Calculations on near-interfacial V_O defect with one S atom added, a-Al2O3 on a-In3GaZn2O8 (0.4 Å into the a-Al2O3 from interface 1) with TASK (remark: one site in one model; a metastable level in HSE06; the glass itself may hold the carrier; the passivant doesn't stay bonded at the defect; includes a wider rearrangement of the stack; its depth differs with its charge; the same calculation in HSE06 missed its lab check) yield a transition level above valence band of amorphous In3GaZn2O8 (+6/+5) of 0.58 eV.